First-principles data

Task: estimate the PBE result for the (010) ordered Ga0.5Al0.5Sb surface (#8) (4.4 Å film).
Answer: mean distance to the nearest neighbour 2.645 Å, distance between the film's outermost nuclei 2.843 Å and shortest distance between two atoms 2.640 Å

Task: estimate the PBEsol result for the (100) ordered CrP0.5As0.5 surface (#31) (7.8 Å film) (remark: doubtful).
Answer: mean distance to the nearest neighbour 2.280 Å, distance between the film's outermost nuclei 6.479 Å and shortest distance between two atoms 2.188 Å

Q: What does PBEsol give for the (001) TiW surface (#11) (20.5 Å film)?
A: The mean distance to the nearest neighbour is 2.647 Å, the distance between the film's outermost nuclei is 18.98 Å and the shortest distance between two atoms is 2.531 Å.

Q: What does PBE give for the (001) surface of HfTiO4 (C2/m) (6.5 Å film)?
A: The mean distance to the nearest neighbour is 1.882 Å, the distance between the film's outermost nuclei is 6.544 Å and the shortest distance between two atoms is 1.616 Å.